Relaxed structures from a DFT study of Al on Zn's site next to a vacancy of S in ZnS (F-43m)

They can include metastable forms and reference structures, such as a clean host or a free molecule. Learned potentials proposed many of the starting structures, and made any amorphous part.

A periodic cell (AlS127Zn127, charge +1), relaxed in HSE06:
255
Lattice="-10.8506 10.8506 10.8506 10.8506 -10.8506 10.8506 10.8506 10.8506 -10.8506" pbc="T T T"
S 9.481 9.474 -9.474
Zn 10.88 8.126 -8.107
Zn 8.134 10.868 -8.131
S 9.496 6.783 -6.778
S 6.799 9.507 -6.778
Zn 10.858 5.428 -5.419
Zn 8.144 8.137 -5.418
Zn 10.86 10.821 -5.393
Zn 5.428 10.857 -5.421
S 9.496 4.07 -4.07
S 14.93 4.077 -4.065
S 6.782 6.782 -4.069
S 12.213 6.8 -4.078
S 4.072 9.496 -4.07
S 9.487 9.496 -4.053
S 6.8 12.212 -4.077
S 4.075 14.924 -4.068
Zn 10.852 2.713 -2.713
Zn 16.285 2.721 -2.703
Zn 8.144 5.427 -2.716
Zn 13.566 5.436 -2.718
Zn 5.428 8.143 -2.716
Zn 10.857 8.136 -2.705
Zn 2.712 10.852 -2.713
Zn 8.136 10.857 -2.697
Zn 5.432 13.567 -2.713
Zn 2.72 16.281 -2.703
S 14.924 1.359 -1.359
S 6.779 4.066 -1.36
S 12.21 4.073 -1.363
S 4.066 6.777 -1.36
S 9.494 6.78 -1.355
S 6.777 9.494 -1.352
S 4.072 12.207 -1.361
S 1.358 14.922 -1.359
Zn 2.963 2.947 -0.234
Zn 8.14 2.707 -0.001
Zn 13.56 2.714 -0.005
Zn 0.016 5.396 0.039
Zn 10.852 5.421 -0.001
Zn 5.458 5.455 -0.009
Zn 2.713 8.143 -0.005
Zn 8.143 8.143 -0.001
Zn 5.42 10.852 0.002
Zn 2.716 13.565 -0.003
Zn 0.005 16.274 -0.001
Zn 5.394 -0.02 0.051
S 9.488 -1.351 1.355
S 14.923 -1.35 1.358
S 3.891 -1.178 1.412
S 6.776 1.358 1.356
S 12.207 1.356 1.351
S 17.637 1.354 1.361
S -1.162 3.874 1.446
S 4.089 4.082 1.376
S 9.493 4.064 1.355
S 14.924 4.064 1.353
S 1.358 6.776 1.361
S 6.787 6.787 1.364
S 12.21 6.775 1.354
S -1.351 9.49 1.353
S 4.063 9.491 1.358
S 9.493 9.493 1.36
S 1.357 12.207 1.351
S 6.774 12.209 1.358
S -1.351 14.921 1.355
S 4.063 14.926 1.355
S 1.355 17.638 1.356
Zn 2.305 0.407 2.624
Zn 10.845 -2.705 2.71
Zn 16.28 -2.701 2.715
Zn 5.316 -2.604 2.692
Zn 8.135 0.002 2.716
Zn 13.559 0.004 2.713
Al 0.322 2.39 2.662
Zn 5.437 2.683 2.744
Zn 10.849 2.706 2.713
Zn 16.265 2.71 2.715
Zn -2.634 5.347 2.726
Zn 2.696 5.429 2.719
Zn 8.143 5.417 2.714
Zn 13.564 5.418 2.71
Zn 0.003 8.149 2.715
Zn 5.414 8.134 2.715
Zn 10.851 8.129 2.705
Zn -2.706 10.85 2.71
Zn 8.128 10.848 2.706
Zn 2.708 10.855 2.713
Zn 0.007 13.565 2.713
Zn 5.418 13.569 2.71
Zn -2.704 16.271 2.714
Zn 2.711 16.279 2.716
S 1.345 -1.302 4.041
S -1.288 1.385 4.04
S 4.015 1.367 4.041
S 1.328 4.001 4.04
S 9.478 -4.056 4.062
S 14.924 -4.061 4.068
S 4.052 -4.042 4.06
S 12.204 -1.352 4.068
S 6.755 -1.34 4.06
S 9.492 1.354 4.073
S 14.92 1.356 4.073
S -4.053 4.053 4.062
S 6.78 4.067 4.073
S 12.209 4.063 4.066
S -1.34 6.765 4.062
S 4.056 6.764 4.072
S 9.495 6.777 4.067
S -4.057 9.48 4.06
S 1.357 9.494 4.073
S 6.773 9.49 4.068
S 12.213 9.486 4.058
S -1.35 12.205 4.066
S 4.065 12.21 4.068
S 9.486 12.211 4.058
S -4.065 14.919 4.067
S 1.359 14.922 4.073
Zn 5.415 -5.404 5.416
Zn 2.702 -2.673 5.403
Zn 8.116 -2.702 5.416
Zn 13.564 -2.703 5.418
Zn 5.386 0.01 5.403
Zn 10.845 -0.005 5.432
Zn -2.698 2.731 5.432
Zn 8.135 2.705 5.432
Zn 13.562 2.714 5.431
Zn -5.416 5.422 5.424
Zn -0.018 5.411 5.432
Zn 5.426 5.419 5.433
Zn 10.85 5.414 5.418
Zn -2.709 8.129 5.424
Zn 2.707 8.135 5.43
Zn 8.132 8.13 5.415
Zn 5.415 10.85 5.418
Zn 10.842 10.841 5.391
Zn -0.002 10.852 5.431
Zn -2.702 13.564 5.418
Zn 2.717 13.568 5.432
Zn 2.742 2.704 5.458
S 6.783 -4.071 6.786
S 12.196 -4.063 6.77
S 4.063 -1.35 6.784
S 9.486 -1.367 6.786
S 1.355 1.358 6.795
S 6.763 1.351 6.772
S 12.206 1.355 6.783
S -1.353 4.065 6.798
S 4.067 4.077 6.797
S 9.493 4.067 6.781
S -4.069 6.782 6.784
S 1.351 6.763 6.773
S 6.781 6.782 6.782
S 12.218 6.773 6.767
S -1.36 9.488 6.783
S 4.067 9.491 6.78
S 9.496 9.494 6.771
S -4.06 12.196 6.767
S 1.358 12.208 6.783
S 6.776 12.217 6.77
Zn 8.14 -5.428 8.14
Zn 13.572 -5.397 8.097
Zn 5.424 -2.711 8.137
Zn 10.842 -2.722 8.148
Zn 8.127 -0.003 8.133
Zn 5.427 2.706 8.146
Zn 10.85 2.711 8.138
Zn 8.136 5.419 8.135
Zn -5.426 8.139 8.145
Zn -0.004 8.131 8.138
Zn 5.42 8.135 8.134
Zn 10.847 8.107 8.099
Zn -2.718 10.844 8.147
Zn 8.109 10.842 8.097
Zn 2.712 10.851 8.137
Zn -5.395 13.567 8.099
Zn 2.714 -0.002 8.152
Zn 0.005 2.708 8.161
Zn -2.718 5.431 8.152
Zn 2.707 5.428 8.154
S 6.823 -6.801 9.522
S 12.198 -6.786 9.47
S 4.084 -4.078 9.501
S 9.513 -4.111 9.522
S 1.36 -1.36 9.505
S 6.791 -1.372 9.501
S 12.204 -1.361 9.492
S -1.36 1.36 9.509
S 4.073 1.353 9.505
S 9.49 1.354 9.488
S -4.078 4.08 9.503
S 1.353 4.073 9.509
S 6.783 4.07 9.496
S -6.796 6.809 9.51
S -1.367 6.791 9.503
S 4.069 6.786 9.499
S 9.497 6.785 9.49
S -4.096 9.509 9.51
S 1.356 9.491 9.489
S 6.786 9.497 9.491
S -6.774 12.19 9.467
S -1.358 12.205 9.491
Zn 10.616 10.6 10.617
Zn 10.849 0.003 10.846
Zn 8.142 2.711 10.849
Zn 5.421 5.42 10.85
Zn 8.108 8.105 10.842
Zn -0.002 10.848 10.848
Zn 5.42 10.851 10.846
Zn 8.167 -8.154 10.89
Zn 5.441 -5.436 10.855
Zn 2.722 -2.721 10.853
Zn 8.148 -2.729 10.855
Zn 0.002 -0.002 10.857
Zn 5.434 -0.01 10.853
Zn -2.72 2.722 10.859
Zn 2.714 2.711 10.857
Zn -5.434 5.445 10.859
Zn -0.01 5.433 10.859
Zn -2.732 8.147 10.859
Zn 2.711 8.143 10.853
Zn -8.118 8.169 10.902
S 6.846 -4.133 12.219
S 4.093 -1.38 12.211
S 1.357 1.356 12.212
S 6.788 1.353 12.205
S -1.379 4.092 12.215
S 4.07 4.07 12.21
S -4.132 6.844 12.221
S 1.354 6.79 12.208
S 6.776 6.776 12.215
Zn 5.462 -2.749 13.553
Zn 2.724 -0.012 13.551
Zn -0.011 2.723 13.552
Zn 5.434 2.712 13.556
Zn 2.715 5.435 13.557
Zn -2.754 5.466 13.552
S 4.083 -4.081 14.91
S 4.077 1.351 14.908
S -4.082 4.085 14.913
S 1.352 4.077 14.909
Zn 2.722 2.721 16.241
Zn 2.722 -2.72 16.258
Zn 5.433 -0.01 16.258
Zn -2.721 2.723 16.255
Zn -0.011 5.434 16.255
Zn 5.433 5.431 16.266
S 4.072 -1.36 17.622
S 1.358 1.355 17.593
S -1.358 4.07 17.623
S 4.07 4.068 17.621
Zn 2.705 0.008 18.935
Zn 0.011 2.701 18.929
S 1.373 -1.364 20.317
S -1.352 1.365 20.32

A periodic cell (AlS127Zn127, charge -1), relaxed in r2SCAN:
255
Lattice="-10.7804 10.7804 10.7804 10.7804 -10.7804 10.7804 10.7804 10.7804 -10.7804" pbc="T T T"
S 9.431 9.435 -9.431
S 12.121 9.433 -6.752
Zn 8.089 8.077 -5.41
Zn 13.461 8.077 -5.401
Zn 5.389 10.789 -5.388
Zn 10.771 10.785 -5.411
S 6.749 6.727 -4.059
S 12.108 6.721 -4.063
S 9.429 9.434 -4.06
S 6.751 12.152 -4.062
S 14.819 4.043 -4.044
S 4.048 9.442 -4.03
S 4.049 14.828 -4.047
Zn 16.18 2.72 -2.685
Zn 8.1 5.346 -2.745
Zn 2.695 5.402 -2.697
Zn 13.46 5.388 -2.702
Zn 5.411 8.085 -2.71
Zn 10.772 8.076 -2.712
Zn 2.675 10.769 -2.656
Zn 8.091 10.795 -2.714
Zn 5.393 13.48 -2.699
S 4.04 1.357 -1.353
S 6.756 4.023 -1.365
S 12.111 4.024 -1.368
S 4.086 6.72 -1.358
S 9.426 6.713 -1.376
S 14.792 6.737 -1.355
S 6.756 9.438 -1.359
S 12.104 9.433 -1.36
S 1.338 4.085 -1.324
S 1.354 9.423 -1.303
S 4.06 12.128 -1.346
S 1.343 14.795 -1.338
Zn 0 0.006 0.006
Zn 16.166 0.011 0.002
Zn 2.694 2.713 -0.005
Zn 8.095 2.677 -0.01
Zn 13.466 2.694 -0.005
Zn 5.427 5.377 -0.009
Zn 10.774 5.377 -0.014
Zn 2.743 8.082 -0.038
Zn 8.1 8.079 -0.016
Zn 13.46 8.092 0
Zn 5.407 10.783 -0.001
Zn 2.676 13.438 0.012
Zn -0.002 16.136 0.015
Zn 5.389 16.169 -0.008
Zn 2.701 18.856 -0.007
Zn 0.09 10.147 0.637
S 14.823 -1.343 1.35
S 6.746 1.333 1.342
S 12.125 1.34 1.347
S 1.354 1.357 1.346
S 17.512 1.364 1.35
S 4.08 4.027 1.343
S 9.435 4.027 1.344
S 14.802 4.046 1.345
S -1.341 4.073 1.347
S 6.762 6.731 1.346
S 12.106 6.731 1.342
S 9.433 9.438 1.343
S 6.756 12.14 1.343
S 4.049 14.812 1.339
S 1.354 17.508 1.342
S 1.431 6.706 1.37
S 4.072 9.429 1.351
S 1.355 12.086 1.359
Al 0.169 8.374 2.402
Zn 5.385 -2.698 2.702
Zn 10.78 -2.684 2.708
Zn 2.699 0.003 2.694
Zn 8.085 -0.01 2.707
Zn 13.481 0.008 2.706
Zn 18.858 0.006 2.689
Zn -0.002 2.711 2.679
Zn 5.413 2.678 2.703
Zn 10.773 2.677 2.705
Zn 16.176 2.732 2.698
Zn 2.761 5.352 2.723
Zn 8.1 5.378 2.702
Zn 13.446 5.379 2.698
Zn 5.421 8.088 2.692
Zn 10.772 8.08 2.701
Zn 2.741 10.818 2.699
Zn 8.1 10.797 2.702
Zn -0.031 13.393 2.689
Zn 5.411 13.491 2.696
Zn 2.69 16.145 2.693
Zn 0 18.854 2.684
S -1.225 6.956 3.824
S -1.423 11.943 3.857
S 17.514 -1.344 4.039
S 4.045 1.348 4.047
S -1.352 1.362 4.026
S 14.83 1.367 4.046
S -4.011 4.103 4.014
S 1.351 4.053 4.033
S 1.33 14.788 4.02
S -1.351 17.505 4.025
S 4.036 17.506 4.042
S 9.429 -4.024 4.057
S 14.817 -4.041 4.056
S 6.73 -1.35 4.052
S 12.134 -1.341 4.054
S 9.434 1.331 4.056
S 6.76 4.026 4.053
S 12.112 4.025 4.056
S 4.091 6.728 4.053
S 9.441 6.719 4.062
S 14.774 6.727 4.054
S 1.428 9.408 4.072
S 6.762 9.435 4.05
S 12.106 9.439 4.05
S 4.085 12.138 4.06
Zn 0.01 5.501 5.279
Zn -2.687 8.145 5.295
Zn -0.042 10.798 5.314
Zn -2.67 13.348 5.257
Zn 5.399 -5.378 5.41
Zn 10.771 -5.366 5.423
Zn 8.085 -2.676 5.423
Zn 13.47 -2.692 5.416
Zn 5.392 0.001 5.414
Zn 10.778 -0.014 5.426
Zn -2.692 2.732 5.363
Zn 2.695 2.701 5.391
Zn 8.095 2.676 5.423
Zn 13.462 2.685 5.415
Zn 10.767 5.349 5.432
Zn 5.425 5.375 5.406
Zn 2.76 8.058 5.427
Zn 8.1 8.079 5.403
Zn 13.446 8.083 5.402
Zn 5.426 10.79 5.404
Zn 2.695 13.478 5.379
Zn -0.01 16.139 5.367
S 14.819 -6.736 6.738
S 4.011 -1.348 6.726
S 1.325 1.361 6.717
S 4.045 4.045 6.736
S -1.33 4.124 6.657
S 1.351 6.747 6.728
S -4.011 6.767 6.678
S -1.341 9.434 6.708
S -4.044 12.114 6.709
S 1.337 12.105 6.695
S -1.367 14.754 6.666
S 9.413 -6.666 6.807
S 6.735 -4.03 6.762
S 12.11 -4.019 6.773
S 9.428 -1.344 6.771
S 6.745 1.336 6.761
S 12.123 1.339 6.767
S 9.449 3.986 6.796
S 6.76 6.729 6.755
S 12.112 6.725 6.756
S 4.08 9.438 6.753
S 9.435 9.437 6.755
S 6.755 12.146 6.758
Zn -0.015 2.746 8.035
Zn -2.692 5.418 8.049
Zn -5.384 8.084 8.049
Zn -0.008 13.457 8.047
Zn 10.772 -8.047 8.105
Zn 5.371 -2.68 8.094
Zn 2.667 0.004 8.069
Zn 5.392 2.689 8.092
Zn 2.695 5.39 8.08
Zn 8.095 5.359 8.105
Zn 13.462 5.367 8.096
Zn -0.002 8.102 8.07
Zn 5.413 8.078 8.103
Zn 10.773 8.076 8.104
Zn -2.7 10.771 8.057
Zn 2.693 10.786 8.068
Zn 8.095 10.791 8.104
Zn -5.381 13.466 8.061
Zn 8.111 -5.257 8.214
Zn 10.75 -2.689 8.169
Zn 8.106 0.018 8.174
Zn 10.728 2.568 8.213
S 6.737 -6.708 9.447
S 6.674 -1.324 9.417
S -1.344 1.379 9.402
S 3.985 1.373 9.409
S 6.744 4.021 9.444
S -4.029 4.063 9.409
S 1.325 4.064 9.42
S -6.73 6.735 9.414
S 4.045 6.734 9.432
S -1.352 6.755 9.419
S -9.436 9.434 9.441
S -4.049 9.431 9.417
S 1.354 9.435 9.423
S 6.746 9.439 9.448
S -1.346 12.111 9.415
S 4.04 12.134 9.424
S 9.435 -9.414 9.451
S 9.434 6.725 9.45
S 9.357 -3.856 9.619
S 9.497 1.18 9.601
Zn 5.349 0.034 10.747
Zn 8.08 -8.057 10.791
Zn 5.378 -5.363 10.79
Zn 10.738 -5.315 10.762
Zn -0.01 0.017 10.764
Zn 8.105 2.608 10.762
Zn -2.689 2.714 10.767
Zn 2.666 2.712 10.776
Zn -0.01 5.412 10.777
Zn 5.392 5.367 10.781
Zn -2.703 8.092 10.775
Zn 2.699 8.087 10.778
Zn 8.085 8.074 10.791
Zn -5.394 10.779 10.77
Zn 0 10.775 10.775
Zn 8.022 -2.171 11.221
S 6.694 -4.008 12.118
S 4.013 -1.341 12.122
S 1.323 1.36 12.129
S 6.672 1.366 12.105
S 9.428 4.011 12.125
S -1.351 4.061 12.128
S 4.01 4.056 12.129
S -4.047 6.742 12.125
S 6.729 6.73 12.131
S 1.34 6.753 12.128
S -6.738 9.431 12.124
S -1.35 9.432 12.127
Zn 8.022 -0.434 12.956
Zn 8.093 -5.295 13.417
Zn 5.349 -2.711 13.492
Zn 2.679 0.001 13.47
Zn -0.009 2.713 13.485
Zn 5.37 2.688 13.461
Zn -2.692 5.41 13.484
Zn 2.68 5.402 13.484
Zn 8.085 5.358 13.457
Zn 5.384 8.079 13.479
S 6.694 -1.336 14.789
S -1.355 1.376 14.848
S 4.011 1.356 14.824
S 6.735 4.02 14.811
S -4.032 4.059 14.835
S 1.327 4.064 14.841
Zn 5.377 -0.008 16.144
Zn 5.386 -5.375 16.156
Zn -0.007 0.014 16.185
Zn -2.681 2.746 16.216
Zn 2.68 2.702 16.173
Zn 5.399 5.372 16.159
S 4.022 -1.344 17.516
S 1.33 1.369 17.538
Zn 2.686 0.005 18.868

A periodic cell (AlS127Zn127, charge -1), relaxed in HSE06:
255
Lattice="-10.8506 10.8506 10.8506 10.8506 -10.8506 10.8506 10.8506 10.8506 -10.8506" pbc="T T T"
Zn 10.336 8.568 -8.062
Zn 8.568 10.336 -8.062
S 14.892 6.797 -6.781
S 6.796 14.893 -6.781
S 9.467 6.759 -6.711
S 6.759 9.467 -6.711
S 12.178 9.488 -6.734
S 9.488 12.178 -6.734
Zn 5.431 5.431 -5.427
Zn 10.837 5.431 -5.404
Zn 16.252 5.436 -5.435
Zn 8.104 8.104 -5.384
Zn 13.539 8.147 -5.412
Zn 5.431 10.837 -5.404
Zn 8.147 13.539 -5.412
Zn 5.436 16.253 -5.435
S 14.92 4.069 -4.065
S 4.068 14.92 -4.065
S 9.495 4.055 -4.036
S 6.756 6.756 -4.01
S 12.209 6.775 -4.038
S 4.055 9.495 -4.036
S 9.488 9.488 -4.039
S 6.775 12.209 -4.038
Zn 5.421 2.714 -2.713
Zn 10.86 2.701 -2.698
Zn 2.714 5.422 -2.713
Zn 8.134 5.409 -2.684
Zn 13.566 5.42 -2.698
Zn 5.409 8.134 -2.684
Zn 10.845 8.138 -2.698
Zn 8.138 10.845 -2.698
Zn 2.701 10.86 -2.698
Zn 5.419 13.566 -2.698
S 6.769 4.049 -1.333
S 12.224 4.05 -1.337
S 17.657 4.029 -1.348
S 4.049 6.769 -1.333
S 9.495 6.77 -1.333
S 6.77 9.495 -1.333
S 4.049 12.224 -1.337
S 4.028 17.657 -1.348
Zn 16.359 -0.002 0.033
Zn 2.601 2.602 -0.014
Zn 18.973 2.638 0.041
Zn 8.134 2.692 0.01
Zn 13.596 2.69 0.009
Zn 5.376 5.376 0.014
Zn 10.86 5.409 0.008
Zn 16.296 5.388 0.007
Zn 2.692 8.135 0.01
Zn 8.122 8.122 0.01
Zn 5.409 10.86 0.008
Zn 2.69 13.596 0.009
Zn 5.388 16.296 0.007
Zn -0.002 16.359 0.033
Zn 2.638 18.973 0.041
S 1.132 1.133 1.221
S 3.988 3.989 1.337
S 9.493 -1.354 1.358
S 14.953 -1.359 1.361
S 17.812 1.181 1.429
S 6.768 1.341 1.36
S 12.221 1.34 1.36
S 14.986 4.002 1.375
S 9.494 4.052 1.36
S 1.34 6.768 1.36
S 6.751 6.751 1.353
S 12.231 6.755 1.363
S -1.354 9.493 1.358
S 4.052 9.494 1.36
S 9.489 9.49 1.356
S 1.34 12.222 1.36
S 6.755 12.231 1.363
S -1.359 14.953 1.361
S 4.002 14.986 1.375
S 1.18 17.813 1.429
Zn 5.397 -2.702 2.717
Zn 10.863 -2.702 2.712
Zn 2.614 -0.06 2.699
Zn 8.133 -0.005 2.72
Zn 13.597 -0.017 2.713
Zn -0.06 2.614 2.699
Zn 16.401 2.585 2.687
Zn 5.388 2.686 2.709
Zn 10.86 2.694 2.709
Zn -2.702 5.398 2.717
Zn 2.686 5.388 2.709
Zn 8.124 5.407 2.707
Zn 13.606 5.378 2.699
Zn -0.005 8.133 2.72
Zn 5.407 8.125 2.707
Zn 10.857 8.123 2.698
Zn -2.702 10.863 2.712
Zn 2.694 10.86 2.709
Zn 8.122 10.858 2.698
Zn -0.018 13.597 2.713
Zn 5.378 13.607 2.699
Zn 2.585 16.401 2.687
S 4.008 1.328 4.035
S 1.328 4.009 4.035
S 9.489 -4.053 4.06
S 14.939 -4.059 4.064
S 6.766 -1.353 4.074
S 12.216 -1.352 4.076
S 14.943 1.345 4.071
S 9.492 1.354 4.073
S 6.758 4.05 4.055
S 12.219 4.054 4.058
S -1.353 6.766 4.074
S 4.05 6.758 4.055
S 9.49 6.771 4.051
S -4.053 9.49 4.06
S 1.354 9.492 4.073
S 6.771 9.49 4.051
S -1.353 12.216 4.076
S 4.054 12.219 4.058
S -4.059 14.939 4.064
S 1.345 14.943 4.071
Zn 8.128 -2.71 5.429
Zn 13.585 -2.712 5.424
Zn 5.389 0.003 5.418
Zn 10.858 0.004 5.43
Zn 2.698 2.699 5.427
Zn 8.131 2.716 5.426
Zn 13.582 2.702 5.416
Zn 0.003 5.389 5.418
Zn 5.422 5.422 5.422
Zn 10.852 5.412 5.405
Zn -2.71 8.128 5.429
Zn 2.716 8.131 5.426
Zn 8.137 8.138 5.408
Zn 0.004 10.858 5.43
Zn 5.412 10.852 5.405
Zn -2.712 13.586 5.424
Zn 2.702 13.583 5.416
Zn 0.016 0.017 5.467
S 12.226 6.773 6.739
S 6.773 12.227 6.739
S 6.777 -4.077 6.783
S 12.211 -4.069 6.779
S 4.068 -1.358 6.803
S 9.491 -1.353 6.781
S 1.369 1.369 6.831
S 6.763 1.36 6.774
S 12.206 1.37 6.787
S -1.358 4.068 6.803
S 4.065 4.065 6.775
S 9.486 4.082 6.776
S -4.077 6.777 6.783
S 1.36 6.764 6.774
S 6.784 6.784 6.765
S -1.354 9.491 6.781
S 4.082 9.487 6.776
S 9.5 9.5 6.751
S -4.069 12.211 6.779
S 1.369 12.206 6.787
Zn 8.134 -5.441 8.139
Zn 5.428 -2.717 8.147
Zn 10.849 -2.714 8.134
Zn 8.131 0.011 8.132
Zn 10.848 2.739 8.143
Zn -2.717 5.428 8.147
Zn 13.553 5.424 8.138
Zn -5.442 8.134 8.139
Zn 0.011 8.132 8.132
Zn 10.86 8.106 8.09
Zn -2.714 10.849 8.134
Zn 2.738 10.848 8.143
Zn 8.106 10.86 8.09
Zn 5.424 13.554 8.138
Zn 2.725 0.004 8.166
Zn 0.004 2.725 8.166
Zn 5.436 2.738 8.151
Zn 2.737 5.437 8.151
Zn 8.15 5.465 8.158
Zn 5.465 8.15 8.158
S 12.198 -6.79 9.489
S 4.089 -4.088 9.511
S 9.493 -4.077 9.488
S 1.364 -1.361 9.515
S 6.79 -1.356 9.497
S 12.193 -1.355 9.502
S -1.362 1.365 9.515
S 4.087 1.37 9.509
S 9.489 1.368 9.488
S -4.089 4.089 9.511
S 1.37 4.088 9.509
S 6.792 4.099 9.499
S 12.186 4.104 9.51
S -1.356 6.79 9.497
S 4.099 6.792 9.499
S 9.514 6.825 9.483
S -4.078 9.493 9.488
S 1.368 9.49 9.488
S 6.825 9.514 9.483
S -6.79 12.199 9.489
S -1.356 12.193 9.502
S 4.103 12.186 9.51
Zn 8.773 8.773 10.731
Al 10.563 10.563 10.667
Zn 10.835 -5.44 10.852
Zn 2.727 -2.725 10.857
Zn 8.144 -2.717 10.851
Zn 0.005 0.006 10.858
Zn 5.444 0.01 10.857
Zn 10.84 0.014 10.851
Zn -2.726 2.727 10.857
Zn 8.154 2.749 10.852
Zn 2.752 2.752 10.863
Zn 0.01 5.445 10.857
Zn 5.548 5.548 10.905
Zn -2.717 8.144 10.851
Zn 2.749 8.154 10.852
Zn -5.441 10.835 10.852
Zn 0.013 10.841 10.851
S 6.939 6.94 12.147
S 9.494 -6.811 12.2
S 6.799 -4.087 12.205
S 4.086 -1.359 12.204
S 1.375 1.375 12.199
S 6.799 1.37 12.205
S -1.359 4.086 12.204
S 4.122 4.122 12.192
S -4.087 6.8 12.205
S 1.37 6.8 12.205
S -6.811 9.495 12.2
Zn 2.726 0.007 13.548
Zn 0.007 2.726 13.548
Zn 8.117 5.512 13.544
Zn 5.512 8.118 13.544
Zn 5.445 -2.722 13.553
Zn 5.445 2.744 13.554
Zn -2.723 5.445 13.553
Zn 2.744 5.445 13.554
S 4.09 -4.086 14.902
S 1.364 -1.357 14.895
S -1.358 1.365 14.895
S 4.086 1.366 14.898
S -4.086 4.09 14.902
S 1.365 4.087 14.898
Zn 2.727 -2.72 16.239
Zn -0.001 -0.001 16.244
Zn -2.721 2.728 16.239
Zn 2.729 2.729 16.241
Zn 5.444 0.008 16.253
Zn 0.007 5.444 16.253
S 4.085 -1.36 17.595
S 1.368 1.368 17.583
S -1.361 4.086 17.595
S 4.067 4.067 17.63
Zn 2.753 0.031 18.921
Zn 0.031 2.753 18.921
S 1.388 -1.324 20.263
S -1.325 1.389 20.263
